A Bi substitutional on Ti (Bi_Ti) in ordered Hf0.5Ti0.5Se1.5Te0.5 (P21/m) (1 out of 4) was studied in rVV10 (remark: doubtful: the average over energy may be far from the value at the Fermi level itself, and can even change the other way), where its density of electronic states g(E) within roughly 0.4 eV on either side of the Fermi level equals 0.332 states/eV per atom. Within DFT-PBEsol, a Zr substitutional on Hf (Zr_Hf) (site 2 of 2) in TiHf2NbO8 (Pmm2) (1 out of 4) is found to have a density of electronic states g(E) within roughly 0.4 eV on either side of the Fermi level of 0.145 states/eV per atom. Within DFT-PBEsol, MoNiAl10 (R-3) is found to have a density of electronic states g(E) within roughly 0.4 eV on either side of the Fermi level of 0.497 states/eV per atom. Within DFT-PBEsol, LaAgGa2Al (I-4m2) is found to have a density of electronic states g(E) within roughly 0.4 eV on either side of the Fermi level of 0.275 states/eV per atom. Within M11-L, Zr2WTiTe8 (C2/m) is found to have a density of electronic states g(E) within roughly 0.4 eV on either side of the Fermi level of 0.582 states/eV per atom. Within DFT-HSE06, a neutral N interstitial in Sc2Cu2Bi (P4/mbm) (30-atom cell) is found to have a density of electronic states g(E) within roughly 0.4 eV on either side of the Fermi level of 0.345 states/eV per atom. A Sr substitutional on Y (Sr_Y) (15-fold site) in Y5As3 (P63/mcm) (1 out of 20) was studied in DFT-r2SCAN, where its density of electronic states g(E) within roughly 0.4 eV on either side of the Fermi level equals 0.671 states/eV per atom. Within DFT-r2SCAN, molybdenum hemicarbide (Pnnm) (remark: doubtful: the average over energy may be far from the value at the Fermi level itself, and can even change the other way) is found to have a density of electronic states g(E) within roughly 0.4 eV on either side of the Fermi level of 0.566 states/eV per atom.